At the DFT (PBEsol) level, tetragonal Ba1 Ge3 Ir1 (I4mm) shows a density of states N(E) averaged over approximately E_F ± 0.4 eV of 0.389 states/eV per atom.
According to DFT (PBEsol), tetragonal Al4 Ge2 La2 Ni1(100) surface (I4/mmm) (4.2 Å film) has a surface formation energy of 1.3 J/m2.
According to PBEsol+D3, a sheet of rhombohedral Al2 B4 N5 P1 (R3) (1 layer) has a theoretical lowest direct bandgap of 1.781 eV.
According to HLE17, a rhenium atom occupying a titanium lattice site in 1T-TiSe2 (11.1% Re) (remark: doubtful) has a net spin magnetic moment per cell of 2.692 μ_B and a maximum site-projected spin moment of 2.064 μ_B.